We ran HSE06 on r2SCAN geometries on an O atom (bonded to 2 In and 1 Ga at 1.87 to 2.15 Å) in amorphous In-Ga oxide (In:Ga = 1:2) (defect-free, quenched sample 6) (remark: such values missed their lab check; a learned potential made the glass) and found that its quadrupole coupling C_Q of ¹⁷O is 4.29 MHz. We ran r2SCAN+rVV10 on the band of the O-H stretch of weakly hydrogen-bonded OH bonded to two Al (2 modes per cell) at the reacting site before the step O-H* + O-HfCl3* → (O)2HfCl2* + HCl (earlier: HfCl4 binds at O-H and loses Cl as HCl) on hydroxylated α-Al2O3(0001), with 15.3 bridging OH per nm² (1.4 nm² cell) and found that its mean length of the stretching bonds is 0.964 Å, its Cartesian force constant between the bond's two atoms (along the bond) is 47.7 eV/Å² and its hydrogen-bond length from H to Cl is 2.33 Å. When a C atom (in C9H17HfN2; bonded to H, 2 C and Hf; one of 5 alike) of reacted HfCp(NMe2)3 (split into C9H17HfN2 (on O) and C2H6N (on Sn)) on clean rutile SnO2(110) (adsorption density 0.78 nm⁻²) is calculated with r2SCAN+rVV10 (remark: other products may be lower), the bond length C-H is 1.08 Å, the shortest bond length C-C is 1.41 Å, the longest bond length C-C is 1.42 Å, the bond length C-Hf is 2.51 Å and the height above the adsorbate-free surface's top heavy atom is 3.7 Å. We ran PBEsol on r2SCAN geometries on Cr diffusion via vacancies in orthorhombic titanium monosilicide (TiSi) in No. 62 (on the Ti site, paired with a V_Ti, axes b < c < a, rich limits from the pure elements or spontaneous vacancy formation, competing phases ignored) (remark: the same calculation in r2SCAN missed its lab check; diffusion in real samples may be far faster) and found that its activation energy of diffusion with equilibrium vacancies (Ti-rich) is 6.38 eV and its activation energy of diffusion with equilibrium vacancies (Si-rich) is 4.67 eV. We ran r2SCAN on Ge (Fd-3m) with Zn on 1.56% of the Ge sites (6.8×10²⁰ cm⁻³) (periodic array of neutral dopants, at the undoped r2SCAN lattice, no spin-orbit coupling, conduction band edge taken at L) (remark: the same calculation in HSE06 missed its lab check) and found that its optical effective mass of the holes is 0.319 m_e and its unscreened plasma energy is 2.43 eV. When rock salt GaN with Cr on 16.7% of the cation sites (stress-free, one quasi-random Ga40Cr8N48 cell) is calculated with r2SCAN (remark: not checked against measurements; an electronic state is unsure), the lattice constant a is 4.213 Å. When a B interstitial defect in cubic cobalt monosilicide (CoSi) in No. 198 (in equilibrium with B2H6 and H2 at 1 bar each, compound phases excluded) is calculated with r2SCAN+rVV10 on rescaled r2SCAN geometries (remark: not checked against measurements), the log10 of the solubility in B atoms per host atom (100 °C) is -33.4, the log10 of the solubility in B atoms per host atom (400 °C) is -16.5 and the log10 of the solubility in B atoms per host atom (800 °C) is -8.5. When PH3 on AlN(10-10) with NH2 on all top Al sites and H on all top N sites, one per site (1.08 intact molecules per nm²) is calculated with r2SCAN+rVV10 (remark: not checked against measurements), the adsorption energy (negative if bound) is -0.25 eV. We ran DD-RSH-CAM on a K dopant on a Sb site in orthorhombic antimony sulfide (Wyckoff 4c, CN = 6 (S), d_avg = 2.84 Å) and found that its distance from the K atom to its nearest neighbour, S (charge 0) is 2.98 Å, its displacement of the K atom from the lattice site (charge 0) is 0.76 Å, its distance from the K atom to its nearest neighbour, S (charge -2) is 3.02 Å and its displacement of the K atom from the lattice site (charge -2) is 0.57 Å. When a Si vacancy near the interface of HfO2/SiO2 on Si (110) (Si region, 2.8 Å from its upper (110) boundary with SiO2 (interface no. 1), 4 Si in the site's first coordination shell) is calculated with HSE06 (remark: one site in one model), the net spin moment (charge state +2) is 0.00 μB and the shortest distance across the vacancy, Si-Si (charge state +2) is 2.43 Å. When an O atom (bonded to 1 In, 1 Ga and 1 Zn; 3.24 Å from the defect) at an O vacancy (charge 0; the missing O was bonded to 1 In, 1 Ga and 2 Zn; nearest metals In at 1.7 Å, Zn at 1.9 Å, Zn at 2.2 Å, Ga at 2.6 Å and In at 3.6 Å) in amorphous mixed oxide of indium, gallium and zinc in the atomic proportions 3:2:1 is calculated with HSE06 on r2SCAN geometries (remark: such values missed their lab check; a learned potential made the glass; includes a lasting rearrangement of the glass), the quadrupole coupling C_Q of ¹⁷O is 4.72 MHz. We ran PBEsol on Ta migration along the Σ5 (210)[001] symmetric tilt grain boundary in fcc Rh (remark: the same calculation in r2SCAN missed its lab check) and found that its activation energy including any defect formation (along [001]) is 2.35 eV, its activation energy including any defect formation (along [1-20]) is 2.64 eV, its activation energy in the easiest direction minus the bulk's is -1.71 eV and its activation energy in the easiest direction minus the bulk's, plus the segregation energy is -1.83 eV. When random substitution of iridium by bromine in cubic iridium (Ir) in No. 225 (concentration of 2.9 per 100 host sites, no thermal vibrations, isotropic average) is calculated with r2SCAN + Kubo-Greenwood on PBEsol geometries, the residual resistivity is 14.8 μΩ cm and the residual resistivity per defect concentration is 5.1 μΩ cm per % of sites. When the reaction TiCl2* → TiCl* + Cl* (further dissociation; following TiCl4 → TiCl3* + Cl* and then TiCl3* → TiCl2* + Cl*; the grafted Ti is bonded to four W of the surface) on bare W(110) (1.13 nm² cell) is calculated with r2SCAN+rVV10 (remark: not checked against measurements), the activation barrier is 0.70 eV and the reverse barrier is 0.07 eV. We ran r2SCAN+rVV10 on a WSi2N4 homobilayer, layers parallel, in the stacking midway between AbBcBbA BcCaCcB and AbBcBbA CaAbAaC (under +4% biaxial strain, stacking listed bottom to top, anions in uppercase) (remark: not checked against measurements) and found that its energy relative to AbBcBbA BcCaCcB stacking is 17.43 meV per unit cell and its interlayer spacing between the facing atomic planes is 3.073 Å. When the reaction NH3 → NH2* + H* (dissociative adsorption) on clean (100) surface of TiN (A = 1.16 nm² per surface cell) is calculated with r2SCAN+rVV10 (remark: its electronic state is in doubt), the zero-point correction to the activation barrier (from the adsorbed state) is -0.17 eV, the zero-point correction to the transition-state energy (relative to the separated reactants) is -0.07 eV, the zero-point correction to the adsorption energy before reaction is 0.09 eV and the zero-point correction to the reaction energy (from the separated reactants to the product) is 0.01 eV. We ran r2SCAN on a Re dopant on an In site in indium(III) phosphide (InP) (most stable geometry for each charge state) and found that its isotropic principal value of the elastic dipole (positive if it expands the crystal) (charge +2, Fermi level at the valence band top) is -2.9 eV. We ran r2SCAN+rVV10//rev-vdW-DF2 on the HfSi(210) surface reaction SiClF2* → SiClF* + F* (Si-terminated slab, cell edges b < c < a) (remark: not checked against measurements) and found that its reaction energy (each species adsorbed separately) is 0.05 eV. When the reaction Si2H6* → 2 SiH3* on Ni/Si-terminated NiSi(111) precovered with 6.9 Cl per nm² (in-plane cell area 1.16 nm²) is calculated with rev-vdW-DF2 (remark: this method missed its lab check on clean surfaces' barriers; the surface itself rearranges; the layer rearranges into a higher form than its reference, and a lower one may exist; only an estimate, as no saddle converged), the activation barrier from the adsorbed reactant is 1.27 eV, the reverse activation barrier from the separately adsorbed products is 1.83 eV and the energy of the transition state relative to the gas-phase reactant is 0.79 eV. When the gas-phase dissociative ionization e⁻ + Co(CO)2(NO)(NCMe) → Co(CO)2(NCMe)⁺ (rearranged) + NO + 2 e⁻ (NCMe: acetonitrile) is calculated with B2GP-PLYP-D3(BJ)//ωB97X-D3(BJ) (remark: not checked against measurements), the thermochemical threshold energy at 0 K is 7.31 eV. We ran ωB97M-V//ωB97X-D3(BJ) on the protolytic elimination of CH4 from Ga(CH3)2(OH) + H2O to form Ga(CH3)(OH)2 in the gas phase and found that its Eckart tunneling factor at the highest transition state (100 °C) is 4.4, its Eckart tunneling factor at the highest transition state (200 °C) is 2.3, its Eckart tunneling factor at the highest transition state (300 °C) is 1.8 and its Eckart tunneling factor at the highest transition state (400 °C) is 1.5. When cleavage fracture along a (110) sheet of H_i defects in cubic iron (Fe) in No. 229 (H areal density 4.55 nm⁻², i.e. 1 per 4 in-plane primitive cells, uncharged cell, interlayer spacing 1.97 Å at the cut) is calculated with r2SCAN+rVV10 on rescaled PBEsol geometries, the change in the relaxed work of separation per H atom (its segregation energy from the crystal to the new surface, negative if it embrittles) is -0.90 eV and the relative change in the relaxed work of separation (from the pure crystal's) is -10.9 %. When a Zn atom (bonded to 4 O; 3.57 Å from the defect) at an O vacancy (charge 0; the missing O was bonded to 1 Ga and 3 Zn; nearest metals Zn at 1.2 Å, Ga at 1.9 Å, Zn at 2.3 Å, Zn at 2.6 Å and Zn at 3.6 Å) in amorphous mixed oxide of indium, gallium and zinc in the atomic proportions 2:1:2 is calculated with r2SCAN (remark: not checked against measurements; a learned potential made the glass; with the core hole its sign may differ), the initial-state Zn 1s binding-energy shift (relative to its element's mean in the defect-free film) is -0.20 eV and the initial-state Zn 1s binding-energy shift (relative to the same atom without the defect) is -0.05 eV. We ran DD-r2SCAN on the H-F pair (H_i–F_O) in ordered Hf0.5Zr0.5O2 in No. 7 (O site, CN = 1 Hf + 2 Zr, ⟨d⟩ = 2.11 Å, M = 1 μB (q = +1) and 0 μB (q = 0), metastable geometry for q = 0) (remark: one charge is never the lowest (negative U)) and found that its mass-weighted displacement ΔQ between the charge states (+1/0) is 4.76 amu^½ Å and its largest displacement of an atom between the charge states (+1/0) is 0.48 Å. We ran r2SCAN on the N-Al pair (N_i–Al_Ga) in gallium(III) nitride (GaN) (charge +1, Cs symmetry, local vibrational mode: the 5th highest of 6, in a phonon gap) and found that its share of the mode's kinetic energy (on the defect's Al) is 0.46, its share of the mode's kinetic energy (on an N 1.86 Å from the defect's Al, the higher in share of 2 such) is 0.08, its share of the mode's kinetic energy (on a nearby Ga, the higher in share of 2 such) is 0.07, its share of the mode's kinetic energy (on a nearby Ga, the lower in share of 2 such) is 0.07, its share of the mode's kinetic energy (on an N 1.86 Å from the defect's Al, the lower in share of 2 such) is 0.07 and its share of the mode's kinetic energy (on the defect's N) is 0.04. When rock salt Al0.75Sc0.25N with Zn on 2.08% of the cation sites and Zr on 2.08% of the cation sites (stress-free, one quasi-random Al34Sc12ZrZnN48 cell) is calculated with r2SCAN+rVV10 (remark: this method missed its lab check), the energy relative to the wurtzite phase is 165.5 meV per formula unit. When the gas-phase dissociation YPhCl2⁺ (rearranged) → YCl2⁺ + Ph is calculated with ωB97M-V//ωB97X-D3(BJ) (remark: not checked against measurements), the dissociation energy at 0 K is 2.30 eV. When the Sb–vacancy pair (V_Si–Sb_Si) in silicon (Si) (most stable geometry for each charge state) is calculated with r2SCAN (remark: the spin is unsure), the lowest principal value of the elastic dipole (positive if it expands the crystal) (charge 0) is -15.2 eV, the middle principal value of the elastic dipole (positive if it expands the crystal) (charge 0) is -0.4 eV and the highest principal value of the elastic dipole (positive if it expands the crystal) (charge 0) is 3.8 eV. We ran DD-PBE0 on HSE06 geometries on the Na-Li pair (Na_Mg–Li_Mg) in magnesia (MgO) (charge -1, spin 1/2, about Cs symmetry, nucleus: O with 4 Mg at 2.00 to 2.05 Å, 1 Li at 2.11 Å and 1 Na at 2.20 Å, 3.27 Å from the atom with the most spin) (remark: HSE06, which gave the structure, may spread the hole too far) and found that its isotropic ¹⁷O hyperfine coupling a is -3.41 MHz, its axial ¹⁷O hyperfine coupling b (A∥ = a + 2b) is -4.53 MHz, its quadrupole coupling eQVzz/h of ¹⁷O is 0.91 MHz and its net spin on the atom (in its Voronoi cell) is 0.025 electrons. We ran HSE06 on r2SCAN geometries on an O atom (bonded to 3 Ga at 1.89 to 1.92 Å) in amorphous Ga-Zn-O with Ga:Zn = 1:1 (undefected host, quenched structure no. 3) (remark: such values missed their lab check; a learned potential made the glass) and found that its quadrupole coupling C_Q of ¹⁷O is 6.05 MHz. We ran r2SCAN on an O atom (bonded to 3 In and 1 Zn; 3.71 Å from the defect) at interstitial H (charge +1; as a hydroxyl; nearest metals Zn at 2.3 Å, Zn at 2.4 Å, In at 2.7 Å, Zn at 2.9 Å and In at 2.9 Å) in amorphous In-Zn-O with In:Zn = 2:1 (remark: not checked against measurements; a learned potential made the glass; without the cell's charged background, about 0.2 eV higher per unit of positive charge; with the core hole its sign may differ) and found that its initial-state O 1s binding-energy shift (relative to its element's mean in the defect-free film) is 0.33 eV and its initial-state O 1s binding-energy shift (relative to the same atom without the defect) is 0.16 eV. We ran PBEsol on r2SCAN geometries on Ag migration by the vacancy mechanism in IrAl in Pm-3m (on Al's site, paired with a vacancy of Al) (remark: the same calculation in r2SCAN missed its lab check; may not be converged with the cell's size) and found that its activation energy of diffusion at a fixed vacancy concentration is 2.88 eV.